Calculated properties

Calculations on the (Zn$_{\mathrm{Ga}}$ + Fe$_{\mathrm{Ga}}$) complex in alpha-GaN (charge -1, spin 5/2, about Cs symmetry, nucleus: Ga with 4 N at 1.94 to 1.95 Å, 3.19 Å from the atom with the most spin, mean of 2 alike, the higher in isotropic coupling's size of 2 such) with DD-PBE0 on HSE06 geometries (remark: the isotropic part lacks core polarization) yield an isotropic ⁶⁹Ga hyperfine coupling a of 7.18 MHz and an axial ⁶⁹Ga hyperfine coupling b (A∥ = a + 2b) of 0.94 MHz.